| formula | symmetry | system | experiment | theory | remark | result |
|---|---|---|---|---|---|---|
| Cu2CdSnTe2S2 | Fmm2, #42 | - | - | r²SCAN+rVV10 | - | formation energy -0.34 eV per atom |
| BaErAuTe3 | Cmcm, #63 | - | - | HSE06 | 4f levels left out | calculated band gap 1.15 eV |
| CdBeSe2 | P-4m2 | - | - | r²SCAN+rVV10 | - | volume 22.2 Å³ per atom |
| Sc5GaS4 | I4/m, #87 | metal: Ba, role: anode | - | r2SCAN | - | mean voltage with Ba down to 0.05 V 0.33 V; capacity for Ba down to 0.05 V 507 mAh/g; change of volume with Ba down to 0.05 V 118 % |
| Sr6In2N | Fm-3m, #225 | (111) facet | - | r2SCAN | - | work function 3.11 eV |
| YSb15O24 | Pm, #6 | - | - | HSE06 | - | calculated least direct gap 3.48 eV |
| Ce2ThO6 | Immm, #71 | - | - | r2SCAN | - | depth of the self-trapped hole's level 0.70 eV; hole self-trapping energy 0.15 eV |
| PdBe7Sn8As16 | I-4, #82 | - | - | r²SCANh | - | density 5.36 g/cm³; energy above competing phases 47 meV/atom |
| Bi6MoO12 | R-3, #148 | - | - | G0W0@r²SCAN, before the exciton | - | calculated band gap by G0W0, before the exciton 2.75 eV |
| Tb2Ti2O7 | Fd-3m, #227 | - | - | HSE06 | 4f levels left out | calculated least direct gap 4.54 eV; calculated band gap with spin-orbit coupling 4.54 eV |
| NaAcS2 | R-3m, #166 | - | - | r2SCAN | - | bulk modulus 37 GPa |
| YC | Fm-3m | no spin | - | r2SCAN | - | volume 16.5 Å³ per atom |
| Sc6Zr2N | C2/c, #15 | (010) facet | - | r2SCAN | on (010), with the saddle 0.07 eV below the gas | barrier to splitting gaseous H2 in r2SCAN 0 eV |
| Hf2Pt3Zn | P4mm, #99 | (110) facet | - | r2SCAN | - | work function 4.48 eV |
| ordered Mg0.75Hg0.25S | P-43m, #215 | Sb_S | - | r²SCAN, against HSE06's band edges | - | defect's donor level, below the conduction-band bottom 1.58 eV; defect's acceptor level, above the valence-band top 1.92 eV; defect's deepest level, from the nearer band edge 1.39 eV; peak of the defect's emission 1.44 eV; defect's classical barrier to capture 1.08 eV |
| Zn2GaPN4 | I-4, #82 | vanadium at the P position | - | the study of a defect (r²SCAN, along one configuration coordinate) | - | width of the defect's emission band at half its height, at 300 K 0.56 eV; defect's Huang-Rhys factor 6.4 |
| BaMg2S3 | Immm, #71 | (103) facet | - | r²SCAN+rVV10 | - | surface energy 0.75 J/m² |
| WNi3 | Pmmn | (021) surface, no spin | - | r²SCAN+rVV10 | - | surface energy 3.08 J/m² |
| Tl2ZnSnTe4 | I-42m, #121 | (100) facet | - | r2SCAN | - | surface energy 0.19 J/m² |
| Cu3Sn | Pmmn, #59 | - | formation enthalpy -32.8 kJ/mol (orthorhombic Cu3Ti type) | optB88-vdW | - | formation energy 0.03 eV per atom |
| In2HfO5 | Pnma | - | - | PBE0 | - | magnetic moment 0.00 μB per atom |
| RuCuBe2 | P4/mmm | (221) surface | - | r2SCAN | - | surface energy 2.69 J/m² |
| Ca4Al6O13 | I-43m | (211) surface | - | r²SCAN+rVV10 | - | surface energy 1.54 J/m² |
| Sr20Au7ScO32 | I-42m | - | - | r²SCANh | - | magnetic moment 0.00 μB per atom |